Calculated properties

ring opening of adsorbed cyclo[BBB] to adsorbed BBB on Rh(111); harmonic transition-state theory on r2SCAN+rVV10//rev-vdW-DF2 (remark: the same calculation in rev-vdW-DF2 missed its lab check on barriers; the saddle has no imaginary mode on a rigid slab; the slab's lower magnetic state isn't used); 200 °C forward rate constant, log10(k/s⁻¹) 12.8; 300 °C forward rate constant, log10(k/s⁻¹) 12.8; 400 °C forward rate constant, log10(k/s⁻¹) 12.8; log10 of the reverse rate coefficient in s⁻¹ at 300 °C 4.3
*CHCHCCHCHO → *CCHCCHCHO + *H over Ru(0001); harmonic transition-state theory on RPBE//rev-vdW-DF2; 200 °C forward rate constant, log10(k/s⁻¹) 9.8; 300 °C forward rate constant, log10(k/s⁻¹) 10.5; 400 °C forward rate constant, log10(k/s⁻¹) 11.0; log10 kb (s⁻¹ per site, unit coverages) at 300 °C 8.0
surface reaction CCH₂CHC(ads) + O(ads) → CCHCHC(ads) + OH(ads) on Ir(211); harmonic transition-state theory on optB88-vdW//rev-vdW-DF2 (remark: the same calculation in rev-vdW-DF2 missed its lab check on barriers); base-10 logarithm of the per-site forward rate constant in s⁻¹ at 200 °C and unit coverages 0.0; base-10 logarithm of the per-site forward rate constant in s⁻¹ at 300 °C and unit coverages 2.2; base-10 logarithm of the per-site forward rate constant in s⁻¹ at 400 °C and unit coverages 3.8; log10 kb (s⁻¹ per site, unit coverages) at 300 °C 3.1
the reaction Mo(C6H6)2* → Mo(cyclo[CCHCHCHCHCH])(C6H6)* + H* on Mo(110) precovered with 1.7 C6H6 per nm², 1.75 nm² cell; harmonic transition-state theory on rev-vdW-DF2 (remark: this method missed its lab check on clean surfaces' barriers; may be too fast, as any rise to the separated fragments isn't counted); 200 °C forward rate constant, log10(k/s⁻¹) 6.9; 300 °C forward rate constant, log10(k/s⁻¹) 7.9; 400 °C forward rate constant, log10(k/s⁻¹) 8.7
reaction Ti(N(CH3)2)Cl* → TiCl* + N(CH3)2* on Si-terminated C49-TiSi2(021) (axes a < c < b); harmonic transition-state theory on rev-vdW-DF2 (remark: this method missed its lab check on barriers); 200 °C forward rate constant, log10(k/s⁻¹) 10.2; 300 °C forward rate constant, log10(k/s⁻¹) 10.7; 400 °C forward rate constant, log10(k/s⁻¹) 11.1; log10 kb (s⁻¹ per site, unit coverages) at 300 °C 9.0